First-principles data

| crystal | system | method | remark | result |
|---|---|---|---|---|
| SiF on the Si/Ti-terminated (0001) surface of Ti$_5$Si$_3$ | - | rev-vdW-DF2 | the program warned about an electronic state | net QTAIM charge on the adsorbate -0.70 e; adsorbate-induced work function change, one adsorbate per 1.44 nm² 0.35 eV; ω$_{max}$ of the adsorbate (harmonic) 810 cm^-1 |
| Ru(PF3)5 adsorbed on Ru(0001) precovered with 2.5 I per nm² | 1.59 nm² cell | rev-vdW-DF2 | the layer has a lower arrangement that the search missed; the search may have missed a lower arrangement of the layer | net QTAIM charge on the adsorbate -0.14 e; adsorption-induced work function shift Δφ 0.12 eV; ω$_{max}$ of the adsorbate (harmonic) 906 cm^-1 |
| COOH on MnP-type RhSi(011), Si-terminated, in the b < a < c axis setting | - | rev-vdW-DF2 | - | net QTAIM charge on the adsorbate -0.56 e; adsorbate-induced work function change, one adsorbate per 1.58 nm² 0.04 eV; ω$_{max}$ of the adsorbate (harmonic) 3509 cm^-1 |
| H$_2$O adsorbate on the clean (0001) surface of cobalt | coverage 1.19 × 10¹⁴ cm⁻², molecular state | r2SCAN+rVV10 | - | net atoms-in-molecules (Bader) charge on the adsorbate 0.02 e; ΔWF on adsorption -0.68 eV; magnitude of the net Hirshfeld spin moment on the adsorbate 0.02 Bohr magnetons |
| SiCl$_4$ at the β-Si$_3$N$_4$(0001) surface with Cl and NH densities of 6.0 and 6.0 per nm² | coverage 0.67 × 10¹⁴ cm⁻², molecular state | r2SCAN+rVV10 | - | net atoms-in-molecules (Bader) charge on the adsorbate 0.00 e; vacuum level shift upon adsorption -0.03 eV |
| Ti(NMe2)4 adsorbed on bare Ir(111) | coverage 0.98 per nm², intact | r2SCAN+rVV10 | - | net atoms-in-molecules (Bader) charge on the adsorbate 0.29 e; ΔWF on adsorption -2.22 eV |
| Ru(CH3NC(CH3)NCH2)(Me-amd) adsorbed on Ru/Si-terminated CsCl-type RuSi(110) | Me-amd: N,N'-dimethylacetamidinate | rev-vdW-DF2 | - | net QTAIM charge on the adsorbate -0.84 e; adsorbate-induced work function change, one adsorbate per 1.7 nm² -1.56 eV; ω$_{max}$ of the adsorbate (harmonic) 3056 cm^-1 |
| atomic hydrogen adsorbed on rhodium (111) with CO preadsorbed at 6.0 per nm² | 1.01 nm² surface supercell | rev-vdW-DF2 | - | net QTAIM charge on the adsorbate -0.14 e; adsorption-induced work function shift Δφ 0.00 eV; ω$_{max}$ of the adsorbate (harmonic) 1138 cm^-1 |